compound  space group  functional  remark  energy of mixing from MnFeAl4 and MnCoAl4 in the P4/mmm structure [meV/atom]
Mn2FeCoAl8  I4/mmm  r2SCAN meta-GGA  doubtful  -2.558